{"compound": "OsWMoTe₄", "space_group": "P1̄, #2", "method": "DFT-PBEsol", "excess enthalpy over a mechanical mixture of P1̄ Mo₂OsTe₄ and P1̄ W₂OsTe₄ [meV/atom]": -2.176}